Simulation summary

CaMgAsH (P4/nmm) by PET-OMAD-S (machine-learned potential) (remark: without LO-TO splitting) => highest phonon wavenumber at q = 0 (without LO–TO splitting) 903 cm⁻¹
fluorite-type CoSi2 (Fm-3m), uniaxially strained by -3% along [111] by PBEsol => 300 K lattice-scattering resistivity in the basal plane 9.402 micro-ohm cm, c-axis resistivity due to electron-phonon scattering at room temperature 9.234 micro-ohm cm, λ 0.395, electron MFP at room temperature 10.49 nm; vs experiment: unstrained CoSi2 (Fm-3m): resistivity 15 μΩ cm (single crystal, 298 K, high residual resistivity from defects); unstrained CoSi2 (fluorite, Fm-3m): resistivity 15 μΩ cm (298 K, approximate)
ZnS (P3m1) by RS-DDH => theoretical bandgap energy 3.5 eV; vs experiment: ZnS (sphalerite, F-43m): band gap 3.6 eV
Li2InGaSe4 (I-4), at 4.5 GPa by PBEsol => mean atomic volume 22 Å^3/atom
ScInZr2O4 (Cmmm) by HSE06 => theoretical bandgap energy 0.0 eV
V2CGe (R-3m) by r2SCAN => ρλ perpendicular to the c-axis 6.592 10⁻¹⁶ Ω m², c-axis resistivity–mean free path product 8.129 10⁻¹⁶ Ω m²
HfTaGe (Ima2) by MACE-MPA-0 (machine-learned potential) => bulk modulus B_0 174 GPa
IrCoLa2Ge2 (P-4m2) by r2SCAN+rVV10 => magnetic moment 0.1 μ_B/atom
As2O2Te (I4/mmm) by PBEsol => mean atomic volume 15 Å^3/atom
CTiV (P-3m1), SL with (m, n) = (2, 2) by PET-MAD-S 1.6 (machine-learned potential) => mean atomic volume 12 Å^3/atom
AlMo (Cm), same cell size and shape as VAl by r2SCAN => average DOS within approximately ±0.2 eV of the Fermi level 0.624 states/eV per atom, directionally averaged bare plasma frequency 3.088 eV, ⟨ρλ⟩ (orientational average) 16.11 10⁻¹⁶ Ω m²
GaIn3ScN5 (R3m), biaxially strained by -2.25% in the (0001) plane, cell otherwise fixed by HSE06 => wavenumber of the lowest-lying optical phonon at the Brillouin zone centre (negative if imaginary) 49.71 cm⁻¹
Zn3BeSTe3 (R3m) by PBEsol => theoretical bandgap energy 1.2 eV
NbTaY2Si2 (P-4m2) by OFR2 => average DOS within approximately ±0.2 eV of the Fermi level 0.994 states/eV per atom
NaLuO2 (P63/mmc) by r2SCAN+D3(BJ)-ATM => wavenumber of the lowest-lying optical phonon at the Brillouin zone centre (negative if imaginary) 35.20 cm⁻¹, ε_∞ (isotropic average) 3.424, long-wavelength index of refraction (isotropic average) 1.850, birefringence n_∥ − n_⊥ relative to the optic axis -0.229
tetradymite-type Sb2SeTe2, +4.5% [1-100]/[0001] shear strain by PET-OMAD-S+D3(BJ) (machine-learned potential) => total energy per atom referenced to zero strain 5.711 meV/atom, shear stress σ_s 1.317 GPa
W2Nb2CN (P3m1) by HSE06 => average DOS within approximately ±0.2 eV of the Fermi level 0.377 states/eV per atom, G_H 146.5 GPa, E_VRH 376.7 GPa, C11 500.1 GPa, C12 152.0 GPa, C13 206.6 GPa
AlLi2BaS4 (I222) by PET-OMAD-S (machine-learned potential) => wavenumber of the lowest-lying optical phonon at the Brillouin zone centre (negative if imaginary) 89.85 cm⁻¹
V2Al (Cmcm), at 3 GPa by r2SCAN+D3(BJ)-ATM => mean atomic volume 13 Å^3/atom
B19 IrW by PBEsol => formation energy -0.3 eV per atom
ZnNiPtTi (I-4m2) by r2SCAN => cell length a 3.851 angstrom, unit-cell parameter c 7.293 angstrom, mass density 11.27 g/cm3, mean nearest-neighbour distance 2.652 angstrom, shortest Pt nearest-neighbour distance 2.652 angstrom, longest Pt–neighbour distance in the first coordination sphere 2.723 angstrom
Al3Cu2NiHfY2 (Amm2) by r2SCAN => mean atomic volume 18 Å^3/atom
Cu2MgSr (R-3m) by r2SCAN => cell length a 4.462 angstrom, unit-cell parameter c 15.96 angstrom, mass density 4.325 g/cm3, mean nearest-neighbour distance 2.711 angstrom
Sn2CuCa3 (P4/mmm) by PBEsol => mean atomic volume 25 Å^3/atom